{"compound": "In5Ga2PSb6", "space_group": "#160", "system": "+2% biaxial strain in the (0001) plane, other dimensions held", "method": "DFT-r2SCAN", "average nearest-neighbour interatomic distance [Å]": 2.731, "shortest bond length from In to its first coordination sphere [Å]": 2.734, "maximum distance from In to its first-shell neighbors [Å]": 2.868}
{"compound": "YPt2P2", "space_group": "P4/nmm", "method": "SevenNet-l3i5 (machine-learned potential)", "average volume per atom [Å^3/atom]": 17.2}